{"formula": "an O vacancy with added Cl near the interface of amorphous SiO2 on amorphous InGaZnO4 (model 2)", "case": "2.3 Å into the amorphous InGaZnO4 from interface 1", "xc": "r²SCAN", "remark": "one site in one model; the defect moves or rebonds away from this site; an unsure charge correction; a lower structure may be missing; not checked against measurements", "defect passivation energy, Cl2 molecule reference, mid-gap Fermi level of amorphous InGaZnO4 (negative = energy released) [eV]": 0.12, "ΔE_pass for HCl → passivated defect + 1/2 H2, E_F at midgap of a-InGaZnO4 (negative = exothermic) [eV]": 1.09}